First-principles data

Formula & Case & Theory & Remark & Increase in resistance-area product over the clean boundary [fΩ m²] & Resistance-area product [fΩ m²] & Mean electron reflection probability [%] & Area-normalized Landauer conductance [×10¹⁵ S/m²] \\
\hline
substitutional S on the Ru site at the Σ5(310)[001] symmetric tilt grain boundary of CsCl-type RuAl & 3.55 solute atoms per nm² & PBEsol + Landauer transport & the same calculation in r2SCAN missed its lab check on pure metals' clean boundaries; the solute changed the boundary's structure; may not be converged & 0.080 & 2.33 & 75.3 & 0.3240 \\